DFT-PBEsol run on GaIn4N5 (space group I-4m2) finished: stiffness matrix element C44 = 86.45 GPa, νH = 0.318, theoretical Vickers hardness (Hv, empirical model) = 8.964 GPa, longitudinal wave speed cL in a polycrystal = 5.717 km/s, shear sound speed (polycrystalline) = 2.951 km/s, elastic Debye temperature θD = 402.6 K